Relaxed structures from a DFT study of the etch step (*Si)(*SiF)SiF2 + Cl(g) → (*Si)SiClF2 + *SiF• (Cl• breaking the Si-Si chain bond; once the site has reacted with 1 F2) on Si(110), with one F on each top Si atom

They can include metastable forms and reference structures, such as a clean host or a free molecule. Learned potentials proposed many of the starting structures, and made any amorphous part.

A slab (ClF14H12Si60, net moment 1 μB), relaxed in r2SCAN+rVV10 with the first 24 atoms held:
87
Lattice="11.531 0 0 0 10.8715 0 0 0 25" pbc="T T F"
H 0 0.874 6
H 3.844 0.874 6
H 7.687 0.874 6
H 1.922 3.203 6
H 5.766 3.203 6
H 9.609 3.203 6
H 0 6.309 6
H 3.844 6.309 6
H 7.687 6.309 6
H 1.922 8.639 6
H 5.766 8.639 6
H 9.609 8.639 6
Si 0 0 7.214
Si 3.844 0 7.214
Si 7.687 0 7.214
Si 1.922 4.077 7.214
Si 5.766 4.077 7.214
Si 9.609 4.077 7.214
Si 0 5.436 7.214
Si 3.844 5.436 7.214
Si 7.687 5.436 7.214
Si 1.922 9.513 7.214
Si 5.766 9.513 7.214
Si 9.609 9.513 7.214
Si -0.001 1.383 9.102
Si 3.858 1.365 9.131
Si 7.678 1.358 9.138
Si 1.934 2.712 9.111
Si 9.596 2.716 9.122
Si 3.854 6.79 9.121
Si 7.676 6.783 9.135
Si 11.527 6.79 9.122
Si 1.923 8.147 9.118
Si 9.602 8.147 9.123
Si 5.767 8.156 9.128
Si 5.772 2.737 9.188
Si 3.846 0.007 11.049
Si 11.529 0.034 11.005
Si 1.941 4.064 11.023
Si -0.001 5.383 11.005
Si 3.854 5.422 11.029
Si 1.912 9.55 10.998
Si 5.763 9.522 11.041
Si 9.621 9.555 11.004
Si 7.68 0.008 11.066
Si 9.592 4.057 11.05
Si 7.688 5.429 11.067
Si 5.767 4.064 11.189
Si 11.52 1.389 12.921
Si 1.927 2.705 12.933
Si 0.024 6.775 12.869
Si 3.843 6.821 12.887
Si 7.748 6.892 12.896
Si 1.913 8.144 12.854
Si 9.69 8.182 12.883
Si 3.816 1.283 13.028
Si 7.672 1.291 13.049
Si 9.563 2.71 12.983
Si 5.771 8.18 12.962
Si 5.725 2.667 13.164
Si 0.042 0.017 14.807
Si 1.849 4.079 14.825
Si 3.696 5.483 14.772
Si 11.512 5.465 14.8
Si 1.855 9.41 14.8
Si 9.732 9.478 14.83
Si 9.621 4.106 14.879
Si 7.945 5.756 14.921
Si 5.764 9.467 14.949
Si 3.753 10.721 14.936
Si 7.771 10.711 14.948
F 6.409 5.356 15.246
Si 5.846 2.952 15.553
F 5.695 1.389 15.865
F 7.34 3.182 16.037
F 3.777 6.462 16.035
F 0.062 0.916 16.131
F 1.806 3.163 16.136
F 11.517 6.357 16.13
F 8.272 6.744 16.115
F 1.757 8.459 16.085
F 9.849 3.235 16.199
F 5.792 8.436 16.179
F 9.942 8.646 16.18
F 8.052 0.624 16.32
F 3.39 0.684 16.262
Cl 4.671 3.738 17.012

A slab (ClF14H12Si60, net moment 1 μB), relaxed in r2SCAN+rVV10 with the first 24 atoms held:
87
Lattice="11.531 0 0 0 10.8715 0 0 0 25" pbc="T T F"
H 0 0.874 6
H 3.844 0.874 6
H 7.687 0.874 6
H 1.922 3.203 6
H 5.766 3.203 6
H 9.609 3.203 6
H 0 6.309 6
H 3.844 6.309 6
H 7.687 6.309 6
H 1.922 8.639 6
H 5.766 8.639 6
H 9.609 8.639 6
Si 0 0 7.214
Si 3.844 0 7.214
Si 7.687 0 7.214
Si 1.922 4.077 7.214
Si 5.766 4.077 7.214
Si 9.609 4.077 7.214
Si 0 5.436 7.214
Si 3.844 5.436 7.214
Si 7.687 5.436 7.214
Si 1.922 9.513 7.214
Si 5.766 9.513 7.214
Si 9.609 9.513 7.214
Si 0.01 1.36 9.12
Si 3.84 1.35 9.149
Si 7.688 1.352 9.13
Si 1.926 2.721 9.129
Si 5.767 2.705 9.112
Si 9.609 2.708 9.125
Si 3.844 6.803 9.122
Si 7.684 6.802 9.127
Si 11.528 6.792 9.129
Si 1.917 8.152 9.125
Si 5.763 8.161 9.13
Si 9.611 8.159 9.142
Si 0.016 0.01 11.037
Si 1.932 4.084 11.046
Si 5.763 4.077 11.015
Si 9.599 4.079 11.032
Si 3.852 5.428 11.024
Si 7.691 5.437 11.04
Si 11.521 5.423 11.042
Si 5.756 9.523 11.049
Si 1.922 9.485 11.059
Si 9.629 9.535 11.06
Si 3.826 10.864 11.088
Si 7.69 10.866 11.052
Si 5.717 2.621 12.823
Si 11.53 1.434 12.906
Si 7.724 6.858 12.908
Si 1.931 8.058 12.944
Si 7.671 1.363 12.969
Si 1.94 2.746 12.975
Si 9.571 2.753 12.966
Si 3.9 6.719 12.975
Si 11.5 6.769 12.962
Si 5.771 8.154 12.957
Si 9.642 8.229 13.015
Si 3.806 1.299 13.068
Si 0.05 0.083 14.79
Si 1.84 9.438 14.823
Si 7.657 0.018 14.903
Si 1.888 4.105 14.899
Si 9.563 4.069 14.921
Si 11.496 5.413 14.89
Si 5.788 9.48 14.897
Si 9.656 9.67 14.938
Si 3.802 5.469 14.988
Si 8.051 5.867 14.998
Si 3.788 10.692 14.972
F 6.687 3.458 15.576
F 4.453 2.523 15.757
F 6.678 5.905 15.833
F 8.88 6.946 15.83
Si 5.215 3.892 16.028
F 0.142 1.006 16.099
F 3.654 6.631 16.088
F 7.578 0.929 16.221
F 9.537 3.102 16.194
F 1.842 3.187 16.215
F 0.013 6.34 16.197
F 5.892 8.53 16.187
F 1.68 8.575 16.162
F 9.847 9.08 16.414
F 3.632 0.38 16.464
Cl 5.202 4.235 18.01

A slab (ClF14H12Si60, net moment 1 μB), relaxed in r2SCAN+rVV10 with the first 24 atoms held:
87
Lattice="11.531 0 0 0 10.8715 0 0 0 25" pbc="T T F"
H 0 0.874 6
H 3.844 0.874 6
H 7.687 0.874 6
H 1.922 3.203 6
H 5.766 3.203 6
H 9.609 3.203 6
H 0 6.309 6
H 3.844 6.309 6
H 7.687 6.309 6
H 1.922 8.639 6
H 5.766 8.639 6
H 9.609 8.639 6
Si 0 0 7.214
Si 3.844 0 7.214
Si 7.687 0 7.214
Si 1.922 4.077 7.214
Si 5.766 4.077 7.214
Si 9.609 4.077 7.214
Si 0 5.436 7.214
Si 3.844 5.436 7.214
Si 7.687 5.436 7.214
Si 1.922 9.513 7.214
Si 5.766 9.513 7.214
Si 9.609 9.513 7.214
Si 0.009 1.385 9.119
Si 3.851 1.368 9.127
Si 7.68 1.367 9.123
Si 1.934 2.726 9.126
Si 9.601 2.72 9.126
Si 3.848 6.781 9.133
Si 7.679 6.783 9.134
Si 11.529 6.784 9.124
Si 1.921 8.141 9.119
Si 5.762 8.149 9.133
Si 9.609 8.144 9.111
Si 5.769 2.737 9.17
Si 0.014 0.049 11.043
Si 7.685 0.001 11.031
Si 11.524 5.39 11.02
Si 1.907 9.525 11.01
Si 5.755 9.528 11.039
Si 9.639 9.576 10.963
Si 3.829 10.864 11.03
Si 1.929 4.063 11.058
Si 9.592 4.059 11.059
Si 3.856 5.415 11.059
Si 7.68 5.438 11.071
Si 5.768 4.054 11.154
Si 9.694 8.217 12.832
Si 0.007 6.771 12.897
Si 3.864 6.851 12.882
Si 7.757 6.971 12.857
Si 1.913 8.114 12.881
Si 3.812 1.291 12.981
Si 7.681 1.296 12.988
Si 11.524 1.343 13.026
Si 1.924 2.708 12.981
Si 9.584 2.701 12.99
Si 5.758 8.231 12.999
Si 5.748 2.635 13.077
F 6.227 5.272 14.578
Si 11.512 5.467 14.845
Si 7.797 5.712 14.798
Si 1.856 9.376 14.827
Si 9.594 9.435 14.808
Si 9.559 4.13 14.869
Si 3.684 10.795 14.913
Si 7.705 10.8 14.92
Si 11.494 10.762 14.919
Si 1.728 3.895 15.015
Si 5.701 9.563 14.982
Si 5.6 3.222 15.391
F 5.46 1.732 15.975
F 1.121 2.791 16.02
F 4.03 6.034 15.992
F 9.618 8.411 16.043
Si 3.732 4.472 16.136
F 1.903 8.393 16.095
F 3.238 0.804 16.188
F 7.946 0.855 16.206
F 9.607 3.254 16.204
F 6.934 3.631 16.192
F 11.503 6.389 16.155
F 7.744 6.483 16.176
F 5.702 8.557 16.231
F 11.416 0.62 16.338
Cl 3.437 4.045 18.101

A slab (ClF14H12Si60, net moment 1 μB), relaxed in r2SCAN+rVV10 with the first 24 atoms held:
87
Lattice="11.531 0 0 0 10.8715 0 0 0 25" pbc="T T F"
H 0 0.874 6
H 3.844 0.874 6
H 7.687 0.874 6
H 1.922 3.203 6
H 5.766 3.203 6
H 9.609 3.203 6
H 0 6.309 6
H 3.844 6.309 6
H 7.687 6.309 6
H 1.922 8.639 6
H 5.766 8.639 6
H 9.609 8.639 6
Si 0 0 7.214
Si 3.844 0 7.214
Si 7.687 0 7.214
Si 1.922 4.077 7.214
Si 5.766 4.077 7.214
Si 9.609 4.077 7.214
Si 0 5.436 7.214
Si 3.844 5.436 7.214
Si 7.687 5.436 7.214
Si 1.922 9.513 7.214
Si 5.766 9.513 7.214
Si 9.609 9.513 7.214
Si 0.001 1.389 9.1
Si 3.861 1.368 9.136
Si 7.673 1.364 9.127
Si 1.937 2.717 9.118
Si 9.594 2.714 9.113
Si 0.001 6.79 9.121
Si 3.854 6.778 9.13
Si 7.673 6.781 9.136
Si 1.93 8.147 9.117
Si 9.603 8.14 9.115
Si 5.761 8.151 9.127
Si 5.77 2.746 9.202
Si 11.527 0.034 10.996
Si 1.94 4.059 11.041
Si 9.591 4.055 11.035
Si 11.53 5.38 11.002
Si 5.756 9.518 11.038
Si 1.913 9.564 10.987
Si 9.62 9.556 10.983
Si 7.675 10.867 11.033
Si 3.852 0.023 11.065
Si 3.858 5.418 11.053
Si 7.687 5.429 11.07
Si 5.774 4.058 11.228
Si 1.896 8.155 12.833
Si 11.525 1.351 12.936
Si 9.571 2.678 12.94
Si 0.009 6.778 12.859
Si 3.834 6.86 12.886
Si 7.758 6.897 12.897
Si 9.687 8.192 12.862
Si 7.681 1.268 13.006
Si 1.917 2.695 12.955
Si 5.781 8.192 12.971
Si 3.835 1.305 13.055
Si 5.779 2.661 13.229
Si 3.613 5.477 14.711
Si 1.767 4.087 14.833
Si 9.556 4.069 14.825
Si 11.428 5.466 14.785
Si 1.859 9.386 14.794
Si 9.708 9.45 14.826
Si 0.032 10.848 14.839
Si 7.851 5.689 14.89
Si 3.74 10.724 14.939
Si 7.78 10.727 14.912
F 6.271 5.319 15.008
Si 5.765 9.491 14.957
Si 5.765 2.931 15.651
F 5.686 1.378 16.001
F 1.811 8.378 16.042
F 9.814 3.15 16.112
F 3.921 6.235 16.08
F 11.424 6.346 16.122
F 9.83 8.551 16.144
F 8.096 0.745 16.216
F 0.061 0.883 16.156
F 1.739 3.213 16.169
F 4.39 3.493 16.211
F 8.096 6.608 16.154
F 5.784 8.463 16.188
F 3.357 0.68 16.263
Cl 7.12 3.553 17.037

A slab (ClF14H12Si60, net moment 1 μB), relaxed in r2SCAN+rVV10 with the first 24 atoms held:
87
Lattice="11.531 0 0 0 10.8715 0 0 0 25" pbc="T T F"
H 0 0.874 6
H 3.844 0.874 6
H 7.687 0.874 6
H 1.922 3.203 6
H 5.766 3.203 6
H 9.609 3.203 6
H 0 6.309 6
H 3.844 6.309 6
H 7.687 6.309 6
H 1.922 8.639 6
H 5.766 8.639 6
H 9.609 8.639 6
Si 0 0 7.214
Si 3.844 0 7.214
Si 7.687 0 7.214
Si 1.922 4.077 7.214
Si 5.766 4.077 7.214
Si 9.609 4.077 7.214
Si 0 5.436 7.214
Si 3.844 5.436 7.214
Si 7.687 5.436 7.214
Si 1.922 9.513 7.214
Si 5.766 9.513 7.214
Si 9.609 9.513 7.214
Si 3.854 1.37 9.12
Si 7.683 1.361 9.137
Si 11.516 1.384 9.104
Si 1.924 2.716 9.119
Si 9.593 2.729 9.13
Si 3.857 6.795 9.12
Si 11.524 6.784 9.124
Si 1.916 8.134 9.104
Si 5.78 8.146 9.118
Si 9.608 8.147 9.139
Si 5.77 2.74 9.169
Si 7.688 6.775 9.154
Si 11.514 0.036 11.008
Si 1.942 4.09 11.023
Si 3.852 5.444 11.039
Si 11.527 5.415 11.036
Si 5.785 9.512 11.023
Si 1.887 9.555 10.959
Si 3.843 10.834 10.996
Si 9.597 4.074 11.062
Si 7.684 5.433 11.108
Si 9.627 9.509 11.065
Si 7.711 10.858 11.05
Si 5.764 4.064 11.15
Si 3.83 1.238 12.944
Si 0.029 1.426 12.9
Si 1.988 2.714 12.919
Si 11.519 6.798 12.925
Si 3.751 6.921 12.857
Si 1.839 8.226 12.856
Si 5.752 8.162 12.936
Si 7.718 1.285 13.009
Si 5.744 2.563 13.032
Si 9.598 2.733 12.992
Si 7.681 6.808 13.025
Si 9.617 8.179 13.017
F 5.283 5.043 14.522
Si 0.079 0.098 14.803
Si 2.035 4.064 14.836
Si 0.137 5.432 14.824
Si 3.791 5.617 14.773
Si 1.882 9.488 14.819
Si 9.752 4.081 14.923
Si 5.79 9.461 14.888
Si 9.747 9.598 14.934
Si 3.83 10.745 14.885
Si 7.732 10.761 14.942
Si 8.167 5.816 15.135
Si 5.903 2.618 15.421
F 7.389 3.129 15.72
F 9.028 6.984 15.803
F 0.126 1.011 16.118
F 1.938 3.15 16.145
F 3.85 6.448 16.117
F 1.803 8.505 16.081
F 5.834 8.456 16.141
F 3.697 0.756 16.226
F 9.914 3.158 16.219
F 7.007 5.658 16.198
F 0.183 6.313 16.163
F 7.742 0.666 16.36
F 10.028 9.057 16.416
Cl 4.833 3.402 16.969
